Q: What does r²SCAN+rVV10 give for HfCp(NMe2)3 adsorbed on bare bixbyite In2O3(111) (coverage 0.56 per nm², intact)?
A: The surface deformation energy is 0.55 eV, the adsorbate strain energy (distortion/interaction analysis) is 1.94 eV, the interaction energy (E_int) of the distorted fragments, adsorbate and surface is -5.19 eV and the ΔEc,nl on adsorption (nonlocal dispersion term) is -1.12 eV.

Task: estimate the r²SCAN+rVV10 result for SiMe3Cl adsorbed on bare monoclinic HfO2(001) (coverage 0.95 per nm², intact) (remark: the surface is metastable, as it has a lower form; at best metastable, as a reacted form is lower in r2SCAN+rVV10; a bond of the surface opens).
Answer: surface deformation energy 0.29 eV, adsorbate strain energy (distortion/interaction analysis) 0.14 eV, interaction energy (E_int) of the distorted fragments, adsorbate and surface -1.82 eV and ΔEc,nl on adsorption (nonlocal dispersion term) -0.41 eV

Task: estimate the r²SCAN+rVV10 result for Mo(NtBu)2(NMe2)2 adsorbed on dried amorphous SiO2, with strained, exposed Si and 1.4 free OH per nm² (molecular adsorbate, areal density 0.34 nm⁻²) (remark: one small patch, and a learned potential made the glass; the surface is metastable, as it has a lower form).
Answer: surface deformation energy 2.87 eV, adsorbate strain energy (distortion/interaction analysis) 1.64 eV, interaction energy (E_int) of the distorted fragments, adsorbate and surface -7.86 eV and ΔEc,nl on adsorption (nonlocal dispersion term) -0.79 eV

Task: estimate the r²SCAN+rVV10 result for O3 adsorbed on amorphous InGaZnO4 with 6.9 OH per nm² (coverage 0.86 per nm², intact) (remark: one small patch, and a learned potential made the glass; the surface is metastable, as it has a lower form; a bond of the surface opens).
Answer: surface deformation energy 2.72 eV, adsorbate strain energy (distortion/interaction analysis) 0.95 eV, interaction energy (E_int) of the distorted fragments, adsorbate and surface -4.52 eV, ΔEc,nl on adsorption (nonlocal dispersion term) -0.23 eV, ZPE change on adsorption 0.05 eV and ω_max of the adsorbate (harmonic) 940 cm⁻¹

Q: What does r²SCAN+rVV10 give for the TiBr4 adsorption complex on clean Ru(0001) (molecular adsorbate, areal density 0.99 nm⁻²) (remark: partly dissociated, with a bond stretched by over 18%)?
A: The surface deformation energy is 0.25 eV, the adsorbate strain energy (distortion/interaction analysis) is 4.13 eV, the interaction energy (E_int) of the distorted fragments, adsorbate and surface is -8.80 eV, the ΔEc,nl on adsorption (nonlocal dispersion term) is -1.02 eV, the ZPE change on adsorption is 0.00 eV and the ω_max of the adsorbate (harmonic) is 284 cm⁻¹.

Task: estimate the r²SCAN+rVV10 result for InCl3 on the 2×1 reconstructed Si(100) surface terminated by one Cl per dimer atom (molecular adsorbate, areal density 0.85 nm⁻²).
Answer: surface deformation energy 0.04 eV, adsorbate strain energy (distortion/interaction analysis) 0.05 eV, interaction energy (E_int) of the distorted fragments, adsorbate and surface -0.61 eV, ΔEc,nl on adsorption (nonlocal dispersion term) -0.27 eV, ZPE change on adsorption 0.01 eV and ω_max of the adsorbate (harmonic) 381 cm⁻¹

Task: estimate the r²SCAN+rVV10 result for NMe3 adsorbed on bare C54-TiSi2(001) (molecular adsorbate, areal density 0.64 nm⁻²) (remark: the thin slab distorts; the surface is metastable, as it has a lower form).
Answer: surface deformation energy 0.15 eV, adsorbate strain energy (distortion/interaction analysis) 0.07 eV, interaction energy (E_int) of the distorted fragments, adsorbate and surface -1.51 eV and ΔEc,nl on adsorption (nonlocal dispersion term) -0.35 eV

Task: estimate the r²SCAN+rVV10 result for NH3 adsorbed on Si0.5Ge0.5(100) with OH on the Si and H on the Ge of each dimer, on alternate sides of the row (molecular adsorbate, areal density 0.82 nm⁻²) (remark: one random arrangement of the alloy).
Answer: surface deformation energy 0.10 eV, adsorbate strain energy (distortion/interaction analysis) 0.00 eV, interaction energy (E_int) of the distorted fragments, adsorbate and surface -0.80 eV, ΔEc,nl on adsorption (nonlocal dispersion term) -0.10 eV, ZPE change on adsorption 0.09 eV and ω_max of the adsorbate (harmonic) 3581 cm⁻¹

Task: estimate the r²SCAN+rVV10 result for SiH2(NMe2)2 adsorbed on β-Si3N4(0001) with 6.0 NH2 and 6.0 NH per nm² (molecular adsorbate, areal density 0.67 nm⁻²).
Answer: surface deformation energy 0.01 eV, adsorbate strain energy (distortion/interaction analysis) 0.04 eV, interaction energy (E_int) of the distorted fragments, adsorbate and surface -0.60 eV and ΔEc,nl on adsorption (nonlocal dispersion term) -0.40 eV

Q: What does r²SCAN+rVV10 give for CF4 on TiN(111) with θ(O) = 1 ML in the next N lattice positions and θ(H) = 1/3 ML on top of the O (molecular adsorbate, areal density 1.08 nm⁻²) (remark: an idealized termination)?
A: The surface deformation energy is 0.00 eV, the adsorbate strain energy (distortion/interaction analysis) is 0.00 eV, the interaction energy (E_int) of the distorted fragments, adsorbate and surface is -0.29 eV, the ΔEc,nl on adsorption (nonlocal dispersion term) is -0.18 eV, the ZPE change on adsorption is 0.01 eV and the ω_max of the adsorbate (harmonic) is 1229 cm⁻¹.

Task: estimate the r²SCAN+rVV10 result for an otherwise bare GaN(10-10) slab with adsorbed ethanethiol (molecular adsorbate, areal density 1.01 nm⁻²) (remark: at best metastable, as a reacted form is lower in r2SCAN+rVV10).
Answer: surface deformation energy 0.15 eV, adsorbate strain energy (distortion/interaction analysis) 0.04 eV, interaction energy (E_int) of the distorted fragments, adsorbate and surface -1.50 eV and ΔEc,nl on adsorption (nonlocal dispersion term) -0.29 eV

Q: What does r²SCAN+rVV10 give for Sn(NMe2)4 adsorbed on a free monolayer of MoS2, with one top S in 16 missing (molecular adsorbate, areal density 0.72 nm⁻²)?
A: The surface deformation energy is 0.00 eV, the adsorbate strain energy (distortion/interaction analysis) is 0.16 eV, the interaction energy (E_int) of the distorted fragments, adsorbate and surface is -0.94 eV and the ΔEc,nl on adsorption (nonlocal dispersion term) is -0.70 eV.

Task: estimate the r²SCAN+rVV10 result for trisilylamine adsorbed on bare anatase TiO2(101) (coverage 0.86 per nm², intact) (remark: at best metastable, as a reacted form is lower in r2SCAN+rVV10).
Answer: surface deformation energy 0.05 eV, adsorbate strain energy (distortion/interaction analysis) 0.12 eV, interaction energy (E_int) of the distorted fragments, adsorbate and surface -1.09 eV and ΔEc,nl on adsorption (nonlocal dispersion term) -0.43 eV

Q: What does r²SCAN+rVV10 give for H2S on Ir(111) with one fcc-hollow O per four surface Ir atoms in a (2×2) arrangement (molecular adsorbate, areal density 0.98 nm⁻²)?
A: The surface deformation energy is 0.10 eV, the adsorbate strain energy (distortion/interaction analysis) is 0.01 eV, the interaction energy (E_int) of the distorted fragments, adsorbate and surface is -1.62 eV, the ΔEc,nl on adsorption (nonlocal dispersion term) is -0.27 eV, the ZPE change on adsorption is 0.10 eV and the ω_max of the adsorbate (harmonic) is 2564 cm⁻¹.

Task: estimate the r²SCAN+rVV10 result for atomic H adsorbed on hydroxylated α-Al2O3(0001), with 15.3 bridging OH per nm² (coverage 0.73 per nm²).
Answer: surface deformation energy 0.01 eV, interaction energy (E_int) of the distorted fragments, adsorbate and surface -0.17 eV, ΔEc,nl on adsorption (nonlocal dispersion term) -0.04 eV, ZPE change on adsorption 0.06 eV and ω_max of the adsorbate (harmonic) 428 cm⁻¹

Task: estimate the r²SCAN+rVV10 result for HCOOH adsorbed on diamond(100)-(2×1) with one H on each dimer atom (molecular adsorbate, areal density 0.99 nm⁻²).
Answer: surface deformation energy 0.01 eV, adsorbate strain energy (distortion/interaction analysis) 0.00 eV, interaction energy (E_int) of the distorted fragments, adsorbate and surface -0.28 eV, ΔEc,nl on adsorption (nonlocal dispersion term) -0.15 eV, ZPE change on adsorption 0.01 eV and ω_max of the adsorbate (harmonic) 3640 cm⁻¹

Task: estimate the r²SCAN+rVV10 result for CO2 adsorbed on a free monolayer of WSe2 (coverage 0.66 per nm², intact).
Answer: surface deformation energy 0.00 eV, adsorbate strain energy (distortion/interaction analysis) 0.00 eV, interaction energy (E_int) of the distorted fragments, adsorbate and surface -0.18 eV, ΔEc,nl on adsorption (nonlocal dispersion term) -0.12 eV, ZPE change on adsorption 0.01 eV and ω_max of the adsorbate (harmonic) 2402 cm⁻¹

Q: What does r²SCAN+rVV10 give for trisilylamine adsorbed on bare β-Ga2O3(010) (molecular adsorbate, areal density 0.73 nm⁻²) (remark: the surface is metastable, as it has a lower form; at best metastable, as a reacted form is lower in r2SCAN+rVV10)?
A: The surface deformation energy is 1.48 eV, the adsorbate strain energy (distortion/interaction analysis) is 2.60 eV, the interaction energy (E_int) of the distorted fragments, adsorbate and surface is -6.27 eV and the ΔEc,nl on adsorption (nonlocal dispersion term) is -0.54 eV.

Task: estimate the r²SCAN+rVV10 result for Si(nPr)(OMe)3 adsorbed on bare α-MoO3(010) (coverage 0.77 per nm², intact) (remark: at best metastable, as a reacted form is lower in r2SCAN+rVV10).
Answer: surface deformation energy 0.03 eV, adsorbate strain energy (distortion/interaction analysis) 0.05 eV, interaction energy (E_int) of the distorted fragments, adsorbate and surface -0.61 eV and ΔEc,nl on adsorption (nonlocal dispersion term) -0.42 eV

Q: What does r²SCAN+rVV10 give for Ti(OiPr)4 adsorbed on fluorinated wurtzite ZnO(10-10), with 11.9 F per nm² (molecular adsorbate, areal density 0.50 nm⁻²) (remark: the surface is metastable, as it has a lower form; a bond of the surface opens)?
A: The surface deformation energy is 1.54 eV, the adsorbate strain energy (distortion/interaction analysis) is 0.62 eV, the interaction energy (E_int) of the distorted fragments, adsorbate and surface is -4.58 eV and the ΔEc,nl on adsorption (nonlocal dispersion term) is -0.82 eV.

Q: What does r²SCAN+rVV10 give for N2H4 adsorbed on bare W(110) (coverage 0.88 per nm², intact)?
A: The surface deformation energy is 0.15 eV, the adsorbate strain energy (distortion/interaction analysis) is 0.32 eV, the interaction energy (E_int) of the distorted fragments, adsorbate and surface is -2.51 eV, the ΔEc,nl on adsorption (nonlocal dispersion term) is -0.32 eV, the ZPE change on adsorption is 0.08 eV and the ω_max of the adsorbate (harmonic) is 3468 cm⁻¹.

Q: What does r²SCAN+rVV10 give for ZnEt2 adsorbed on bare cubic TaN(100), distorted (molecular adsorbate, areal density 0.65 nm⁻²) (remark: the thin slab distorts; the surface is metastable, as it has a lower form)?
A: The surface deformation energy is 0.22 eV, the adsorbate strain energy (distortion/interaction analysis) is 0.59 eV, the interaction energy (E_int) of the distorted fragments, adsorbate and surface is -2.32 eV and the ΔEc,nl on adsorption (nonlocal dispersion term) is -0.63 eV.

Q: What does r²SCAN+rVV10 give for HNMe2 adsorbed on bare β-Mo2N(001) (molecular adsorbate, areal density 0.69 nm⁻²) (remark: the surface is metastable, as it has a lower form)?
A: The surface deformation energy is 0.12 eV, the adsorbate strain energy (distortion/interaction analysis) is 0.03 eV, the interaction energy (E_int) of the distorted fragments, adsorbate and surface is -1.71 eV and the ΔEc,nl on adsorption (nonlocal dispersion term) is -0.36 eV.

Q: What does r²SCAN+rVV10 give for SiCl4 on the bare Y2O3(111) surface, bixbyite structure (molecular adsorbate, areal density 0.52 nm⁻²) (remark: at best metastable, as a reacted form is lower in r2SCAN+rVV10)?
A: The surface deformation energy is 0.01 eV, the adsorbate strain energy (distortion/interaction analysis) is 0.01 eV, the interaction energy (E_int) of the distorted fragments, adsorbate and surface is -0.79 eV, the ΔEc,nl on adsorption (nonlocal dispersion term) is -0.36 eV, the ZPE change on adsorption is 0.02 eV and the ω_max of the adsorbate (harmonic) is 623 cm⁻¹.